Calculated properties

rhombohedral cadmium cobalt chloride (Cd3CoCl8) (#166) by r²SCAN+U+rVV10 => energy offset ΔE to the next same-spin valence band 0.01 eV